Computed values

At the mBEEF level, tetragonal AgMn2AlO4 (I-42m, #121) (remark: not the ground state) shows an average volume per atom of 13.1 Å³ per atom. According to HSE06, tetragonal Ti3NbN4 (I4/mmm, #139) has a density of states N(E) averaged over approximately EF ± 0.2 eV of 0.350 states/eV per atom. At the rSCAN level, cubic HfPd3 (Pm-3m, #221) shows a density of states N(E) averaged over approximately EF ± 0.4 eV of 0.403 states/eV per atom. According to PET-OMat-S+D3(BJ) (machine-learned potential), beta-cristobalite SiO2 (I-42d) (+3% shear strain between [110] and [001]) has a softest optical mode frequency at q = 0 (negative if unstable) of 147.8 cm^-1.